Calculated properties

Formula	Space group	Case	Theory	Remark	E_surf [J/m^2]
intermetallic MoCr4(100)	I4/m, no. 87	slab thickness = 16.1 Å	PBEsol	-	3.51
intermetallic Zr5In3(110)	Fmmm, no. 69	slab thickness = 5.1 Å	HSE06	doubtful: it includes the strain energy of another functional's geometry	1.42